First-principles data

crystal & symmetry & system & theory & remark & energy of formation [eV/atom] \\
\hline
Hf$_3$SSe$_2$Te$_3$ & R3 & 2D sheet, 1 layer & HSE06+D3(BJ) & doubtful: it includes the strain energy of another functional's geometry & -1.12 \\
HoMn$_2$Si$_2$ & I4/mmm & - & SCAN+rVV10 & - & -0.68 \\
AlCo$_2$RuC & P4/mmm & - & LDA & doubtful: it includes the strain energy of another functional's geometry & -0.26 \\
Ti$_3$Zr$_3$SiAs$_2$ & P$\bar{6}$2m & - & r2SCAN+SOC & doubtful: it includes the strain energy of another functional's geometry & -1.06 \\
HfCa$_6$O$_8$ & Fm$\bar{3}$m & - & MACE-MPA-0 (machine-learned potential) & - & -3.25 \\
pyrite-type LiO$_2$ & - & - & MACE-MPA-0 (machine-learned potential) & - & -1.09 \\
AgMgCa$_2$Sr$_2$ & P$\bar{1}$ & - & MS-B86bl & doubtful: it includes the strain energy of another functional's geometry & -0.10 \\
Y6PdPtAg4 & I4/mmm & - & GGA-PBEsol & - & -0.57 \\